| crystal | symmetry | theory | logarithmic volume derivative of the magnetic moment | bulk modulus B [GPa] |
|---|---|---|---|---|
| CrBe12 | I4/mmm | r2SCAN | 1.75 | 120 |
| TiCoRhPt | Pmmm | r2SCAN | 1.05 | 220 |
| Mg2CrPd9 | P4/mmm | r2SCAN | 0.53 | 151 |
| CrRu3P2 | Pmc21 | r2SCAN | 1.30 | 214 |
| TiNi12 | I4/mmm | r2SCAN | 1.57 | 204 |
| V6Mn5Ir | Immm | r2SCAN | 1.67 | 112 |
| Mn2Pd4InSb | R-3m | r2SCAN | 0.28 | 135 |
| Fe9Ge | C2/m | r2SCAN | 0.63 | 172 |
| MnPtIrO6 | P-31c | r2SCAN+U | 1.11 | 97.9 |
| NbNiRu | Amm2 | r2SCAN | 13.2 | 243 |
| Ca8AgAl2 | Immm | r2SCAN | 2.41 | 25.2 |
| Ta2CoP | P21/m | r2SCAN | 3.49 | 249 |
| YSc3Mg3 | P63/m | r2SCAN | 0.07 | 47.1 |
| Ti5WCo4 | P4/mmm | r2SCAN | 2.07 | 166 |
| Ti4Co2Al5 | P2/m | r2SCAN | 3.41 | 124 |
| Ni2In-type MnCoSi | P63/mmc | r2SCAN | 1.04 | 166 |